Calculated properties

Task: estimate the rev-vdW-DF2//r²SCAN+rVV10 result for the etch reaction LaCl3(s) + 2 Htfac(g) → LaCl(tfac)2(g) + 2 HCl(g) (tfac = trifluoroacetylacetonate) of bulk solid LaCl3 (P63/m) (remark: only r2SCAN+rVV10 has a lab check's verdict).
Answer: overall reaction energy per removed atom 2.34 eV

Task: estimate the r²SCAN+rVV10 result for the reaction In* + 3 F* + 2 PEt3(g) → In vacancy + InF3(PEt3)2(g) at a top In atom (originally bonded to 6 F) on (01-12) facet of InF3 (1.17 nm² cell) (remark: not checked against measurements).
Answer: overall reaction energy per removed atom 1.92 eV

Q: What does rev-vdW-DF2//r²SCAN+rVV10 give for the reaction Al* + 3 F* + 2 iPrOH(g) → AlF(OiPr)2(g) + 2 HF(g) at the added Al atom (originally bonded to 5 F) on α-AlF3(01-12) carrying one AlF3 adspecies (1.92 nm² cell) (remark: r2SCAN+rVV10 missed its lab check on which materials etch)?
A: The overall reaction energy per removed atom is 3.77 eV.

Q: What does RPBE//r²SCAN+rVV10 give for the reaction Sc* + 3 F* + 3 SiBr4(g) → Sc vacancy + ScBr3(g) + 3 SiFBr3(g) at a top Sc atom (originally bonded to 6 F) on ScF3(100) surface at a six-coordinate site (1.62 nm² cell) (remark: r2SCAN+rVV10 missed its lab check on which materials etch; includes a rearrangement of the surface; the vacancy's form may be peculiar to r2SCAN+rVV10)?
A: The overall reaction energy per removed atom is 3.27 eV.

Task: estimate the ωB97M-V//r²SCAN+rVV10 result for the reaction Sn* + 4 F* + 3 SiH4(g) → Sn vacancy + SnH3F(g) + 3 SiH3F(g) at a top Sn atom (originally bonded to 6 F) on (001) facet of SnF4 (1.65 nm² cell) (remark: r2SCAN+rVV10 missed its lab check on which materials etch).
Answer: overall reaction energy per removed atom 1.71 eV

Q: What does ωB97M-V//r²SCAN+rVV10 give for the reaction Ga* + 3 F* + HBr(g) → GaF2Br(g) + HF(g) at the added Ga atom (originally bonded to 6 F) on GaF3(01-12) with one added GaF3 unit (2.01 nm² cell) (remark: r2SCAN+rVV10 missed its lab check on which materials etch)?
A: The overall reaction energy per removed atom is 2.23 eV.

Task: estimate the r²SCAN+rVV10 result for the reaction Sr* + 2 F* + 2 Si(CH3)3(OCH3)(g) → Sr vacancy + Sr(OCH3)2(g) + 2 SiF(CH3)3(g) at a top Sr atom (originally bonded to 7 F) on (111) facet of SrF2 (1.29 nm² cell) (remark: this method missed its lab check on which materials etch).
Answer: overall reaction energy per removed atom 7.12 eV

Task: estimate the rev-vdW-DF2//r²SCAN+rVV10 result for the etch reaction MnCl2(s) + 2 HI(g) → MnI2(g) + 2 HCl(g) of bulk solid MnCl2 (R-3m) (remark: only r2SCAN+rVV10 has a lab check's verdict).
Answer: overall reaction energy per removed atom 1.72 eV

Task: estimate the ωB97M-V//r²SCAN+rVV10 result for the reaction Zr* + 4 F* + 2 H2O(g) → Zr vacancy + ZrF2(OH)2(g) + 2 HF(g) at a top Zr atom (originally bonded to 6 F) on β-ZrF4(100) (1.54 nm² cell) (remark: r2SCAN+rVV10 missed its lab check on which materials etch).
Answer: overall reaction energy per removed atom 4.49 eV

Q: What does RPBE//r²SCAN+rVV10 give for the reaction Fe* + 2 HCl(g) + 2 CO(g) → FeCl2(CO)2(g) + H2(g) at the added Fe atom (originally bonded to 4 Fe) on Fe(110) with an adatom (1.44 nm² cell) (remark: not checked against measurements)?
A: The overall reaction energy per removed atom is -1.58 eV.

Task: estimate the ωB97M-V//r²SCAN+rVV10 result for the reaction Ni* + 2 F* + 2 PMe3(g) → Ni vacancy + NiF2(PMe3)2(g) at a top Ni atom (originally bonded to 5 F) on (110) facet of NiF2 (1.20 nm² cell) (remark: not checked against measurements).
Answer: overall reaction energy per removed atom 2.97 eV

Q: What does r²SCAN+rVV10 give for the reaction Hf* + 4 F* + 2 pyridine(g) → Hf vacancy + HfF4(py)2(g) (py = pyridine) at a top Hf atom (originally bonded to 6 F; already out on the surface, 6.3 Å from its lattice site) on fluorinated monoclinic HfO2(-111), with 18.3 F per nm² (in a rebuilt form of the surface, 1.31 nm² cell) (remark: not checked against measurements; the surface has many rebuilt forms, and lower ones may exist; the surface is metastable, as it has a lower form)?
A: The overall reaction energy per removed atom is 0.32 eV.

Q: What does RPBE//r²SCAN+rVV10 give for the reaction Co* + 2 Cl* + 2 HCOOH(g) → Co(HCOO)2(g) + 2 HCl(g) at the added Co atom (originally bonded to 4 Cl) on CoCl2(10-14) surface with one added formula unit of CoCl2 (1.49 nm² cell) (remark: r2SCAN+rVV10 missed its lab check on which materials etch; its electronic state is in doubt)?
A: The overall reaction energy per removed atom is 1.06 eV.

Q: What does RPBE//r²SCAN+rVV10 give for the reaction Hf* + 4 F* + 2 C2H6(g) → Hf vacancy + HfF2(C2H5)2(g) + 2 HF(g) at a top Hf atom (originally bonded to 6 F) on amorphous HfOF2 (1.39 nm² cell) (remark: r2SCAN+rVV10 missed its lab check on which materials etch; one site of one small amorphous model)?
A: The overall reaction energy per removed atom is 5.59 eV.

Task: estimate the RPBE//r²SCAN+rVV10 result for the reaction Y* + 3 F* + TMEDA(g) → Y vacancy + YF3(TMEDA)(g) (TMEDA = tetramethylethylenediamine) at a top Y atom (originally bonded to 3 O and 3 F) on F-terminated bixbyite Y2O3(111) (3.1 F nm⁻²) (1.94 nm² cell) (remark: not checked against measurements).
Answer: overall reaction energy per removed atom 4.59 eV

Q: What does r²SCAN+rVV10 give for the reaction Zn* + 2 F* + 2 PMe3(g) → Zn vacancy + ZnF2(PMe3)2(g) at a top Zn atom (originally bonded to 5 F) on ZnF2(110) (1.65 nm² cell) (remark: not checked against measurements)?
A: The overall reaction energy per removed atom is 1.90 eV.